Simulation summary

OH-terminated α-cristobalite SiO2(101) with 4.9 single Si-OH groups per nm², band of the torsion of OH bonded to Hf (mixed with the bend of OH bonded to Hf and Si; one mode per cell) at the reacting site after the step O-HfCl2(OH)* + H2O → O-HfCl(OH)2* + HCl (earlier: HfCl4 binds at O-H and loses Cl as HCl, then H2O replaces the grafted group's Cl with OH, releasing HCl), simulation cell of 1.6 nm² / rev-vdW-DF2 (remark: not checked against measurements; the product may have lower forms; less sure, as it couples to atoms that were held) / surface-normal component of the infrared intensity per cell 53 km/mol